Calculated properties

| Compound | Symmetry | Method | Result |
|---|---|---|---|
| SrZn2O3 | Immm | rigid-ion Morse (force field) | Voigt–Reuss–Hill shear modulus 59.78 GPa; Young's modulus (Voigt–Reuss–Hill average) 154.6 GPa; VRH Poisson's ratio 0.293; v_L (polycrystal) 5.785 km/s; v_t (polycrystal) 3.129 km/s; Debye characteristic temperature from elastic data 453.2 K |
| Sr4Sb2S | I4/mmm | vdW-DF2 | Voigt–Reuss–Hill shear modulus 14.78 GPa; Young's modulus (Voigt–Reuss–Hill average) 38.36 GPa; VRH Poisson's ratio 0.297; v_L (polycrystal) 3.675 km/s; v_t (polycrystal) 1.974 km/s |